Crystal & Symmetry & System & Method & ΔE_sub [eV] \\
\hline
Y5Ge3 & P63/mcm & La substitutional on Y (8-fold site), 1 in 20 & GGA-PBEsol & 0.52 \\